Simulation summary

With r2SCAN+rVV10, we obtain for the band of the torsion of OH bonded to Si (mixed with the bend of OH bonded to Hf; the lower in wavenumber of 2 such; one mode per cell) at the reacting site after the step Hf-O-H* + InMe3 → Hf-O-InMe2* + CH4 (earlier: HfCl4 binds at O-H and loses Cl as HCl, then H2O replaces the grafted group's Cl with OH, releasing HCl (three times)) on Q³ α-cristobalite SiO2(101) surface (4.9 SiOH nm⁻²) (cell area 1.6 nm²) (remark: the product may have lower forms) a relative contribution of the named vibration to the band of 74 %. Calculations on the band of the skeletal bend at Si bonded to two C, N and O (2 modes per cell) at the reacting site after the step O-H* + SiMe2(NMe2)2 → O-SiMe2(NMe2)* + HNMe2 on hydroxylated m-HfO2(-111) with 2.3 terminal and 2.3 bridging OH groups per nm² (cell area 1.3 nm²) with r2SCAN+rVV10 (remark: the product may have lower forms; less sure, as it couples to atoms that were held) yield a relative contribution of the named vibration to the band of 36 %.